Simulation summary

| crystal | space group | case | method | remark | result |
|---|---|---|---|---|---|
| α-Al2O3 | R-3c | Li on Al's site, net spin 2 μB at charge +2 and 1 μB at charge +1 | r2SCAN | the spin is unsure; one charge would lose its carrier to a band; from an extrapolated curve; such barriers missed their lab check, and real ones can be far lower | classical h⁺ capture barrier (CCD curve crossing, q_initial = +1) 0.31 eV; Marcus-theory energy barrier to hole capture, initial charge +1 0.31 eV |
| hexagonal La2O3 | - | Ni_La center, net magnetization 2 μB (q = -1), 1 μB (q = -2), metastable geometry for q = -2 | r2SCAN | it has rearranged away from the named sites; one vibration describes it poorly; the carrier changes its orbital on the way; the host also self-traps holes; such barriers missed their lab check, and real ones can be far lower | classical h⁺ capture barrier (CCD curve crossing, q_initial = -2) 1.09 eV; Marcus-theory energy barrier to hole capture, initial charge -2 0.39 eV |